{"formula": "C6H4CsNO3", "sg": "P2_1/c", "case": "Cl replacing O, Wyckoff position 4e at (0.14, 0.49, 0.16), chemical potentials fixed by the host's decomposition products", "xc": "r2SCAN+rVV10 with HSE06 band edges", "remark": "further charges may be stable", "E_form at the VBM (q = +1) [eV]": 0.94}
{"formula": "rubidium niobate", "sg": "P4mm", "case": "W replacing Nb, Δμ at the growth limit of lowest defect ΔH_f", "xc": "r2SCAN with HSE06 band edges", "remark": "further charges may be stable", "E_form at the VBM (q = +1) [eV]": -2.23, "E_form at the VBM (q = 0) [eV]": 0.82}
{"formula": "hexagonal antiperovskite Ba3SbN", "sg": "P63/mmc", "case": "interstitial N, in the growth that favours it most", "xc": "r2SCAN+rVV10 with HSE06 band edges", "E_form at the VBM (q = +3) [eV]": 0.60, "E_form at the VBM (q = +2) [eV]": 0.39, "E_form at the VBM (q = +1) [eV]": 0.65, "E_form at the VBM (q = 0) [eV]": 1.21, "E_form at the VBM (q = -1) [eV]": 2.03}
{"formula": "K2TeO3", "sg": "P-3", "case": "V on Te's site, in the growth that favours it most", "xc": "r2SCAN with HSE06 band edges", "E_form at the VBM (q = +1) [eV]": -1.47, "E_form at the VBM (q = 0) [eV]": 1.64, "E_form at the VBM (q = -1) [eV]": 4.33}